trigonal SrLa (P-3m1) / r²SCAN+SOC / N(E) within ~0.2 eV of E_F 1.329 states/eV per atom
ZrTi4C5 (I4/m) / HSE06 / N(E) within ~0.2 eV of E_F 0.101 states/eV per atom
trigonal BaMgHg2Al2 (P-3m1), lattice fixed to that of BaMgAu2Al2 / HISS+SOC / N(E) within ~0.2 eV of E_F 0.321 states/eV per atom
MgZr3N (Pmmm) / r²SCAN+rVV10 / N(E) within ~0.2 eV of E_F 0.499 states/eV per atom
Mn3Ni (Pm-3m) / rMS-RPBEl (remark: doubtful) / N(E) within ~0.2 eV of E_F 1.208 states/eV per atom / Fermi velocity averaged over the Fermi surface 2.933 10⁵ m/s
LaIr (R-3m), on the lattice of LaCo / LDA / N(E) within ~0.2 eV of E_F 0.671 states/eV per atom / Fermi velocity averaged over the Fermi surface 3.157 10⁵ m/s
tetragonal PbNb2GaSb2 (P-4m2) / LDA / N(E) within ~0.2 eV of E_F 0.390 states/eV per atom
orthorhombic V2AlZn5 (C222) / r²SCAN / N(E) within ~0.2 eV of E_F 0.352 states/eV per atom / spin polarization near the Fermi level -94.51 % / maximum atom-resolved spin moment 2.195 Bohr magnetons
NiCuTe (F-43m), -3% biaxial strain in the (001) plane / PBEsol / N(E) within ~0.2 eV of E_F 0.494 states/eV per atom / Fermi velocity averaged over the Fermi surface 5.893 10⁵ m/s / E(ε) − E(0) 7.940 meV atom⁻¹ / mean in-plane stress (negative in compression) -2.204 GPa
LaAu2Sn2 (I4/mmm), on the lattice of LaAu2Ge2 / WC / N(E) within ~0.2 eV of E_F 0.277 states/eV per atom
SrNiGaGe2 (I4mm), on the lattice of SrNiSnGe2 / HSE06 / N(E) within ~0.2 eV of E_F 0.272 states/eV per atom
Pt2AgAu5 (I4/mmm), -3% uniaxial strain along [110], other dimensions held / TM / N(E) within ~0.2 eV of E_F 0.407 states/eV per atom / E(ε) − E(0) 10.43 meV atom⁻¹ / axial stress under uniaxial loading (tensile positive) -6.980 GPa
Pt2NiSi6 (P-3m1) / PBEsol / N(E) within ~0.2 eV of E_F 0.296 states/eV per atom
τ-manganese aluminum (P4/mmm), -1% strain applied along the [100] axis / HISS / N(E) within ~0.2 eV of E_F 0.317 states/eV per atom / spin polarization near the Fermi level -9.55 % / maximum atom-resolved spin moment 4.324 Bohr magnetons [experiment: unstrained MnAl (τ, P4/mmm): ordered moment 1.94 μB (for Mn)]
ZrMoSi2 (P21/m), on the lattice of ZrTiSi2 / MS-PBEl / N(E) within ~0.2 eV of E_F 0.673 states/eV per atom
monoclinic TaNbMo2 (C2/m) / BEEF-vdW / N(E) within ~0.2 eV of E_F 0.736 states/eV per atom / Fermi velocity averaged over the Fermi surface 6.219 10⁵ m/s
V4GaPb (P4/mmm) / PBEsol / N(E) within ~0.2 eV of E_F 0.653 states/eV per atom / isotropic shear modulus μ (Hill approximation) 82.00 GPa / E_Hill 209.2 GPa / elastic stiffness constant C11 250.2 GPa / elastic stiffness constant C12 133.0 GPa / elastic stiffness constant C13 100.6 GPa
MgY3N (Pm-3m) / r²SCAN / N(E) within ~0.2 eV of E_F 1.003 states/eV per atom / isotropic shear modulus μ (Hill approximation) 51.03 GPa / E_Hill 125.1 GPa / elastic stiffness constant C11 129.8 GPa / elastic stiffness constant C12 48.91 GPa / elastic stiffness constant C44 59.60 GPa
orthorhombic La2TaNb3Au4 (C222) / optB86b-vdW / N(E) within ~0.2 eV of E_F 1.327 states/eV per atom
tetragonal Mg6LaSc (P4/mmm) / PBEsol / N(E) within ~0.2 eV of E_F 0.585 states/eV per atom / isotropic shear modulus μ (Hill approximation) 26.71 GPa / E_Hill 65.88 GPa / elastic stiffness constant C11 91.34 GPa / elastic stiffness constant C12 1.65 GPa / elastic stiffness constant C13 32.02 GPa
tetragonal Ag2PtPd (P4/mmm) / HSE06 / N(E) within ~0.2 eV of E_F 0.269 states/eV per atom / Fermi velocity averaged over the Fermi surface 12.00 10⁵ m/s
W2GeSi3 (P4mm) / BEEF-vdW / N(E) within ~0.2 eV of E_F 0.126 states/eV per atom
orthorhombic Ti2PtAl3 (Cmmm) / PBEsol / N(E) within ~0.2 eV of E_F 0.674 states/eV per atom / isotropic shear modulus μ (Hill approximation) 76.96 GPa / E_Hill 196.1 GPa / Drude plasma energy ħω_p averaged over directions 3.726 eV / orientationally averaged ρλ figure of merit 13.03 10⁻¹⁶ Ω m² / Voigt-Reuss-Hill Poisson ratio ν_VRH 0.274
triclinic BaAgI5Br (P1) / MS-PBEl (remark: doubtful: the average over energy may be far from the value at the Fermi level itself, and can even change the other way) / N(E) within ~0.2 eV of E_F 0.509 states/eV per atom